Task: estimate the LDA result for zinc(II) chloride (space group R3̄m).
Answer: effective mass of electrons 0.34 m_0